Simulation summary

Calculations on the F-H pair (F on Cu's site and interstitial H) in Cu (space group Fm-3m) (108-site supercell, 4.36 Å apart, sharing no host neighbours, H beside 6 Cu) with r2SCAN yield a shortest hydrogen-copper distance of 1.81 Å.